harmonic transition-state theory on RPBE//rev-vdW-DF2 predicts that the reaction Ru(CH2CHCHCH2)(PhEt)* → Ru(CH2CHCHCH2)* + PhEt* on Ru(0001) precovered with 3.8 NH per nm² (1.59 nm² cell, PhEt: ethylbenzene) (remark: may be too fast, as any rise to the separated fragments isn't counted) has a log10 of the reaction probability per collision from the gas (300 °C, if the layer doesn't block it) of -14.4.

harmonic transition-state theory on RPBE//rev-vdW-DF2 predicts that the reaction AlH3(N(CH3)3)* → AlH2(N(CH3)3)* + H* on Mo(110) precovered with 5.3 Br per nm² (simulation cell of 1.12 nm² in the surface plane) (remark: the layer rearranges into a higher form than its reference, and a lower one may exist; may be too fast, as any rise to the separated fragments isn't counted) has a log10 of the reaction probability per collision from the gas (300 °C, if the layer doesn't block it) of 0.0.